Calculated properties

Hf5Se7Te3 (Cm, No. 8) by r2SCAN+D3(BJ) => computed gap between filled and empty levels 0.080 eV
EuAgSeF (101) surface (P4/nmm, No. 129), thickness t = 11.1 Å by DFT-PBEsol => mean distance to the nearest neighbour 2.545 Å, distance between the film's outermost nuclei 10.81 Å, shortest distance between two atoms 2.357 Å
magnesium silver indium sulfide Mg2AgInS4 (Fmm2, No. 42) by MN12-SX => median energy of the optical transitions 7.282 eV
Ir2CuO6 (P42/mnm) by DFT-PBEsol => bulk modulus 242 GPa